We ran r2SCAN+rVV10 on a 2D slab of Ni2SnTe2 and found that its DOS within ~0.2 eV of EF is 0.500 states/eV per atom.
When a 2D slab of TaS2 (bilayer, parallel stacking, S above a hollow site) is calculated with LDA (VWN), the DOS within ~0.2 eV of EF is 0.786 states/eV per atom.
When a 2D slab of Co2AsTe2 (two monolayers in the same orientation, tellurium above cobalt) is calculated with rVV10, the DOS within ~0.2 eV of EF is 0.617 states/eV per atom and the interlayer binding energy Eb of the two sheets is 0.503 J/m2.
When a 2D slab of Mn2Ga2Se5 (bilayer, 0° twist, Se atop Se) is calculated with DFT (LDA), the DOS within ~0.2 eV of EF is 0.285 states/eV per atom and the largest single-site spin moment (m_max) is 4.071 μ_B.
When a 2D slab of NiTe (bilayer, 180° twist, Te above subsurface Te) is calculated with DFT (LDA), the DOS within ~0.2 eV of EF is 0.813 states/eV per atom.
When a sheet of TaSe2 (two layers, parallel, Se over a deeper Se) is calculated with r2SCAN+D3(BJ), the DOS within ~0.2 eV of EF is 0.548 states/eV per atom and the interlayer binding energy Eb of the two sheets is 0.458 J/m2.
We ran r2SCAN+rVV10 on a 2D slab of Mn2SSe2 (bilayer, 0° twist, Se atop Se) and found that its DOS within ~0.2 eV of EF is 0.264 states/eV per atom, its near-EF spin polarization is 99.99 %, its largest single-site spin moment (m_max) is 4.017 μ_B and its interlayer binding energy Eb of the two sheets is 0.241 J/m2.
When a 2D slab of InSb2Te4 (bilayer, 180° twist, Te above subsurface Te) is calculated with DFT (LDA) (remark: doubtful), the DOS within ~0.2 eV of EF is 0.504 states/eV per atom.
When a sheet of InSb2Se (two layers, parallel, Sb over In) is calculated with HSE06+D3(BJ), the DOS within ~0.2 eV of EF is 0.354 states/eV per atom.
We ran MVS on a sheet of Ni2AsSe2 (two layers, parallel, Se over As) and found that its DOS within ~0.2 eV of EF is 0.474 states/eV per atom.
When a 2D slab of NbSeTe (bilayer, parallel stacking, Se above a hollow site) is calculated with r2SCAN+rVV10, the DOS within ~0.2 eV of EF is 0.951 states/eV per atom.
When a 2D slab of SnZnS2 (bilayer, 0° twist, S atop S) is calculated with hybrid DFT (HSE06), the DOS within ~0.2 eV of EF is 0.195 states/eV per atom.
When a 2D slab of FeCl2 is calculated with DFT (LDA), the DOS within ~0.2 eV of EF is 0.863 states/eV per atom, the near-EF spin polarization is -100 % and the largest single-site spin moment (m_max) is 3.390 μ_B.
When a 2D slab of MnSeTe (two monolayers in the same orientation, selenium above tellurium) is calculated with HSE03, the DOS within ~0.2 eV of EF is 0.347 states/eV per atom, the near-EF spin polarization is 74.34 % and the largest single-site spin moment (m_max) is 3.854 μ_B.
We ran r2SCAN+rVV10 on a 2D slab of Ni3GaTe2 and found that its DOS within ~0.2 eV of EF is 0.570 states/eV per atom.
We ran r2SCAN+rVV10 on a sheet of CoSe (two layers, parallel, Se over Se) and found that its DOS within ~0.2 eV of EF is 0.858 states/eV per atom and its interlayer binding energy Eb of the two sheets is 0.312 J/m2.
We ran r2SCAN+rVV10 on a sheet of PbSnSe2 (two layers, parallel, Pb over Sn) and found that its DOS within ~0.2 eV of EF is 0.283 states/eV per atom and its interlayer binding energy Eb of the two sheets is 0.506 J/m2.